Simulation summary

- Mg6Sn5Bi (space group Immm): DFT-PBEsol Debye temperature from elastic wave velocities 168.5 K
- PdCuIn4 (space group P4/mmm, no. 123): DFT-r2SCAN (remark: doubtful) Debye temperature from elastic wave velocities 243.4 K
- Zr2NiGeSi (space group C2/m, no. 12): SevenNet-l3i5 (machine-learned potential) Debye temperature from elastic wave velocities 405.8 K
- BaPbAl4O8 (space group Pm, no. 6): DFT-r2SCAN Debye temperature from elastic wave velocities 410.3 K
- TiRh2Al (space group I4/mmm, no. 139): DFT-PBEsol Debye temperature from elastic wave velocities 473.1 K
- Ta11W (space group Cmmm, no. 65): DFT-PBEsol Debye temperature from elastic wave velocities 269.3 K
- Ca2LaInSeS3 (space group Pm, no. 6): DFT-r2SCAN Debye temperature from elastic wave velocities 276.3 K
- Cu2Al2S3Te (space group C2): DFT-PBEsol Debye temperature from elastic wave velocities 339.6 K
- Rb3TaS2Se2 (space group Fmm2, no. 42): DFT-PBEsol Debye temperature from elastic wave velocities 129.8 K
- V2IrRh5 (space group Amm2, no. 38): DFT-r2SCAN Debye temperature from elastic wave velocities 484.5 K
- Ba3La6Co2Cu (space group P-31m): PET-OMat-S (machine-learned potential) Debye temperature from elastic wave velocities 115.2 K
- AgCuAl2Se4 (space group Amm2, no. 38): DFT-PBEsol Debye temperature from elastic wave velocities 243.1 K
- GaSiSn2Bi2 (space group Pm, no. 6): DFT-r2SCAN Debye temperature from elastic wave velocities 123.7 K
- Hf3Ti2W (space group Cmmm, no. 65): PET-MAD-S 1.6 (machine-learned potential) Debye temperature from elastic wave velocities 231.2 K
- Sr5SnS6 (space group C2/m, no. 12): PET-MAD-S 1.6 (machine-learned potential) Debye temperature from elastic wave velocities 328.7 K
- Cs3Rb2CuBiSb (space group R3m, no. 160): DFT-r2SCAN Debye temperature from elastic wave velocities 112.8 K
- Cd4S2TeSe (space group I-4): DFT-HSE06 Debye temperature from elastic wave velocities 196.8 K
- V3Ir5 (space group Amm2): DFT-PBEsol Debye temperature from elastic wave velocities 444.9 K
- Hf2TiGe2 (space group C2/m, no. 12): MACE-MPA-0 (machine-learned potential) Debye temperature from elastic wave velocities 318.4 K
- Sc2In3GaN6 (space group C2/m, no. 12): DFT-PBEsol Debye temperature from elastic wave velocities 585.4 K
- Zn3Sb2O6 (space group P21/c, no. 14): SevenNet-0+D3(BJ) (machine-learned potential) Debye temperature from elastic wave velocities 237.9 K
- Ti4NiPt3Ge4 (space group P-43m, no. 215): DFT-HSE06 Debye temperature from elastic wave velocities 373.3 K
- Ta2RhCo (space group Pmmm): DFT-PBEsol Debye temperature from elastic wave velocities 263.1 K
- LaTl2BiSe4 (space group P2/m, no. 10): PET-OMat-S (machine-learned potential) Debye temperature from elastic wave velocities 165.8 K